DFT results

| compound | space group | functional | remark | energy relative to the composition-weighted average of Na3CuI4 and Ag3CuI4 in their P-43m forms [meV atom⁻¹] |
|---|---|---|---|---|
| tetragonal NaAg2CuI4 | P-42m, No. 111 | B3LYP | doubtful: it includes the strain energy of another functional's geometry | 1.491 |